Simulation summary

compound, space group, case, theory, result
Ni, "Fm-3m, #225", "solute element Ag at the (111)-oriented free surface, unreconstructed, with the A step (close-packed, with a square microfacet), on the vicinal (557) surface with terraces 12.0 Å wide, one Ag per 7.3 Å of step, with Ag attached to the step as an adatom", r2SCAN+rVV10 on rescaled PBEsol geometries, "Ag site moment, m(Ag) 0.0 μB"
Ta2C, "P-3m1, #164", "vacancy-mediated migration of Ag, on Ta's site, paired with a vacancy of Ta", DFT (r2SCAN), local magnetic moment on Ag in the most stable configuration 0.0 μB; relaxation volume in the lowest-energy state -1.0 Å³; shortest Ag-C distance in the lowest-energy state 2.45 Å; shortest Ag-Ta distance in the lowest-energy state 2.84 Å
Ti5Si3, "P63/mcm, #193", Ag_Si, DFT (r2SCAN), "Ag site moment, m(Ag) 0.0 μB; relaxation volume 5.8 Å³; shortest silver-titanium distance 2.65 Å; shortest silver-silicon distance 2.97 Å"
Ti, "P63/mmc, #194", Ag diffusing interstitially, DFT (r2SCAN), local magnetic moment on Ag in the most stable configuration 0.0 μB; relaxation volume in the lowest-energy state 16.2 Å³; shortest Ag-Ti distance in the lowest-energy state 2.83 Å